{"formula": "H-covered Ge(001)-2×1", "case": "reaction AsH3(g) + H* → AsH2* + H2(g) (exchange with a surface group; the two bonds swap partners) at a surface Ge atom, surface cell area 2.56 nm²", "xc": "r2SCAN+rVV10", "change in activation energy on including ZPE, with the adsorbed state as the initial state [eV]": -0.06, "zero-point correction to E_TS, with the separated reactants as the zero of energy [eV]": -0.03, "zero-point vibrational energy (ZPVE) correction to the adsorption energy of the reactant before it reacts [eV]": 0.03, "ZPE contribution to the overall reaction energy, with reactants and products both at infinite separation [eV]": -0.09}
{"formula": "bare anatase TiO2(101)", "case": "reaction NH3 → NH2* + H* (dissociative adsorption), 1.16 nm² cell", "xc": "r2SCAN+rVV10", "change in zero-point energy from the adsorbed initial state to the transition state [eV]": -0.12, "ΔZPE‡ relative to the separated reactants [eV]": -0.02, "ΔZPE of adsorption prior to reaction [eV]": 0.10, "zero-point correction to the reaction energy from the separated reactants to the product [eV]": 0.00}
{"formula": "amorphous-state HfF4", "case": "ligand transfer F* + Ga(CH3)3 → CH3* + GaF(CH3)2, which hands CH3 to a top Hf atom (originally bonded to 6 F), surface unit cell of 1.39 nm²", "xc": "r2SCAN+rVV10", "remark": "one site of one small amorphous model", "ZPE(TS) − ZPE(adsorbed state) [eV]": -0.02, "ZPE(TS) − ZPE(separated reactants) [eV]": 0.08, "ΔZPE_ads (before reaction) [eV]": 0.09, "ZPE(separated products) − ZPE(separated reactants) [eV]": -0.02}
{"formula": "otherwise hydrogen-terminated Si(001) 2x1 surface", "case": "reaction SiCl4(g) → SiCl3* + Cl* (dissociative adsorption) at neighbouring atoms of two dimers in one row (bare Si and bare Si), surface cell area 2.36 nm²", "xc": "r2SCAN+rVV10", "change in activation energy on including ZPE, with the adsorbed state as the initial state [eV]": -0.02, "zero-point correction to E_TS, with the separated reactants as the zero of energy [eV]": -0.01, "zero-point vibrational energy (ZPVE) correction to the adsorption energy of the reactant before it reacts [eV]": 0.01, "zero-point energy correction to the reaction energy from the separated reactants to the product [eV]": 0.03}